Simulation summary

crystal & case & functional & Wiberg bond order from B to the ligand's phosphoryl O & Wiberg bond order from B to hydroxide \\
\hline
[B(H2PO4)(OH)2] dissolved in water & trigonal planar, singlet, ligand bound by 1 phosphoryl O, protonated at phosphoryl O ×2; ligand, in any protonation state: phosphate & ωB97M-V/SMD//B3LYP-D4 with no outer waters & 0.85 & 1.04 \\